| formula | space group | method | result |
|---|---|---|---|
| triclinic CaCr(CO₃)₂ | P1̄, #2 | r2SCAN+U | effective hole mass at 17 degrees from the direction perpendicular to the a–c plane 26 m0 |
| orthorhombic Ni₅CrO₄(BO₃)₂ | Pmc2₁, #26 | DFT-HSE06 | magnitude of the largest Cr magnetic moment within atomic spheres 2.44 μ_B; magnitude of the largest Ni magnetic moment within atomic spheres 1.71 μ_B; magnitude of the largest O magnetic moment within atomic spheres 0.14 μ_B |
| KEuBr3 | R-3 | r2SCAN+rVV10 | magnetization M 1.40 μB per atom |
| orthorhombic NiIn₃ | Pnma, #62 | DFT-r2SCAN | CIE L* 85; CIE a* 3; yellowness (b*) 0.00; CIELAB chroma C* 3 |
| Y2CoPdGe4 | Amm2 | DFT-r2SCAN | ε2^inter(3 eV) 14; ε2^inter(5 eV) 9.6 |
| triclinic C₁₀H₁₄B₂Cl₄MnN₂O₄ | P1̄, #2 | r2SCAN + spin-orbit coupling | MAE per unit volume 0.0058 MJ/m³; E_MCA 0.014 meV per magnetic atom |
| orthorhombic Y₂Sn₅ | Pmmn, #59 | DFT-r2SCAN | G 38.7 GPa; Young's modulus 96.2 GPa; Poisson coefficient 0.24; calculated density 6.89 g cm⁻³; bulk modulus −V(∂P/∂V) 61.6 GPa; universal elastic anisotropy index 0.42 |
| tetragonal Ca₃HfPt₄ | P4/mmm, #123 | DFT-r2SCAN | density of states at the Fermi level 0.42 per eV per atom |